WC run on hexagonal SiC (silicon carbide) in P-6m2, hexagonal (remark: doubtful: it includes the strain energy of another functional's geometry) finished: total-energy difference E − E_P3m1 = 1265 meV atom⁻¹